Computed values

We ran rev-vdW-DF2 on an ordered monolayer of the phosphonic acid C4H11O3P (R-PO(OH)2 → RPO3H* + ½ H2, R = butyl) on bare Ag(111) (4.63 molecules per nm², 1 per cell) (remark: not checked against measurements) and found that its average reaction energy per adsorbate (uncoated surface and gas as reference, negative = favourable) is -1.29 eV, its ΔE_rxn per unit area (vs uncoated surface + gas, negative if exothermic) is -6.0 eV/nm² and its substrate workfunction (WF) before SAM deposition is 4.77 eV.

When cyclo[CH(SiCl2)CHCHCHCH](ads) on NiSi(111), Ni/Si-terminated is calculated with rev-vdW-DF2, the net charge of the adsorbed species by Bader analysis is -2.11 e, the ΔWF on adsorption, 1.16 nm² per adsorbate is -0.38 eV and the largest harmonic frequency of the adsorbed species is 3012 1/cm.

When W(C2H5)Cl5 on the (110) surface of tungsten is calculated with rev-vdW-DF2 (remark: some starts fell apart, so it may be short-lived), the nearest surface W distance from adsorbate Cl is 2.48 Å, the tungsten–carbon bond length in the adsorbate is 2.11 Å, the C–C bond length in the adsorbate is 1.52 Å and the r_max(W–Cl), adsorbate-internal bonds is 2.65 Å.

We ran r²SCAN+rVV10 on the reaction [C6H5S]* + Mo(CO)6 → [C6H5S]Mo(CO)5* + CO at a full inhibitor layer of benzenethiol (bound by PhSH + NH2* → C6H5S* + NH3; 3.4 per nm²) on a-Si3N4 with 4.3 NH2/nm² and 4.3 NH/nm² (slab cell with a surface area of 1.16 nm²) (remark: an unconfirmed saddle; one patch of a glass that a learned potential made; the slab has a lower form) and found that its QTAIM charge of the reacting S atom at the transition state is -0.72 e, its QTAIM charge of the reacting Mo atom at the transition state is 1.40 e and its QTAIM charge of the reacting C atom at the transition state is 1.12 e.